Simulation summary

Task: estimate the DFT (r2SCAN) result for AmCs₄F₁₀ (C2/m).
Answer: 300 K effective density of valence-band states N_V 1.1e+21 cm⁻³, splitting between the top valence band and the next same-spin band 0.47 eV and energy distance to the opposite-spin VBM 0.65 eV

Q: What does DFT (r2SCAN) give for BaPdS₃Y (Cmcm)?
A: The (ρλ)_max (worst transport axis) is 78.4 ×10⁻¹⁶ Ω m².

Q: What does r2SCAN+rVV10 give for RbTlHgCl6 (P312)?
A: The m_e* is 0.97 m_e.

Q: What does r2SCAN+rVV10 give for F₃OSb (P1̄)?
A: The ratio of bulk to shear moduli (K/G) is 2.16, the v_l is 3.12 km s⁻¹, the transverse speed of sound is 1.67 km s⁻¹, the mean sound speed is 1.86 km s⁻¹, the Θ_D is 224 K and the κ_min is 0.58 W/(m K).

Task: estimate the DFT (r2SCAN) result for Al₂Pd₉Sn (P4/mmm).
Answer: average interband contribution to Im(ε) in the 800–2500 nm range 31

Q: What does hybrid DFT (HSE06) give for Na₂O₂Pb (Pbcn)?
A: The computed energy band gap is 3.35 eV.

Q: What does DFT (r2SCAN) give for Au₇Ca₃Pd₂ (R3̄m)?
A: The Au–Au nearest-neighbor distance is 2.74 Å, the minimum Pd–Au interatomic distance is 2.77 Å, the minimum Ca–Au interatomic distance is 3.17 Å and the minimum Ca–Pd interatomic distance is 3.20 Å.

Task: estimate the r2SCAN+U result for Ba₂Co₄O₁₁Pr₂ (P2/m) (remark: 4f moments left out).
Answer: d ln M/d ln V 0.21 and B 142 GPa

Q: What does DFT (r2SCAN) give for GeMn₃Zr₂ (C2/m)?
A: The μ_0M is 0.20 T and the P(E_F) is -18 %.

Q: What does DFT (r2SCAN) give for the 121Sb Mössbauer effect in Co₆La₁₂Sb (Im3̄)?
A: The Sb IS vs. InSb is 0.88 mm/s, the Mössbauer quadrupole coupling of antimony is -0.04 mm/s, the V_zz(Sb) is 0.099 ×10²¹ V/m² and the electric field gradient asymmetry η at the antimony nucleus is 0.35.

Q: What does DFT (r2SCAN) give for F₆GaNaSi (P312)?
A: The electron mass m* in the basal (ab) plane is 1.1 m_e and the electron effective mass along c is 1.3 m_e.

Task: estimate the DFT (r2SCAN) result for Fe₄InTa (F4̄3m).
Answer: μ_0M 1.13 T and P(E_F) 13 %